DFT results

- SnZnCu2Se2Te2 (space group Fmm2): HSE06 formation energy per atom -0.42 eV/atom
- Ge2N2O (space group Cmc21), -1% [010] uniaxial strain: HSE06 calculated Eg (direct) 4.588 eV
- AsNS2F6 (space group C2/m), at 1.5 gigapascals: HISS calculated Eg (direct) 3.478 eV
- MgV3N (space group Pm-3m): vdW-DF formation energy per atom -0.41 eV/atom
- PdCo4Fe (space group P2/m): r2SCAN V/N 11.8 Å^3/atom
- InGaBP3 (space group P63mc): PBEsol V/N 18.7 Å^3/atom
- TiHfGe2Te2 (space group P4mm): PBEsol elastic constant C44 80.60 GPa, Poisson's ratio (Voigt–Reuss–Hill average) 0.226, aggregate compressional wave velocity VP 4.691 km/s, aggregate shear-wave velocity VS 2.791 km/s, Debye temperature derived from elastic moduli 340.4 K
- Zn4SeTe3 (space group P4/mmm): HSE06 near-Fermi-level density of states (DOS, window half-width ≈ 0.2 eV) 0.289 states/eV per atom, polycrystalline shear modulus in the Voigt-Reuss-Hill approximation 28.96 GPa, Hill Young's modulus EH 74.87 GPa, elastic constant C11 100.1 GPa, elastic constant C12 47.48 GPa, elastic constant C13 41.15 GPa
- HfZr2WN4 (space group Pmm2): r²SCAN+rVV10 near-Fermi-level density of states (DOS, window half-width ≈ 0.2 eV) 0.357 states/eV per atom
- GaZnNO (space group Pmc21), lattice parameters set to ZnAlNO values: vdW-DF3-opt1 calculated bandgap energy 1.39 eV
- LuNaTe2 (space group P-3m1): BEEF-vdW V/N 31.7 Å^3/atom
- Ti3S2Te4 (space group P3m1), at 2 gigapascals: r2SCAN calculated bandgap energy 0.00 eV
- RhLuH6 (space group R-3m): PBEsol formation energy per atom -0.41 eV/atom
- Ni2In3 (space group P-3m1), +0.8% uniaxial strain along [11-20]: r2SCAN near-Fermi-level density of states (DOS, window half-width ≈ 0.2 eV) 0.316 states/eV per atom, strain energy 0.491 meV/atom, uniaxial stress σ (positive in tension) 1.017 GPa
- NiCuSb2 (space group P-3m1), -2% biaxial strain in the (11-20) plane: r2SCAN lattice strain Δd/d0 of the (11-20) planes 1.797 %
- kesterite-type ZnCu2GeTe4, +1% [100] uniaxial strain: PBEsol strain energy 0.359 meV/atom, uniaxial stress σ (positive in tension) 0.448 GPa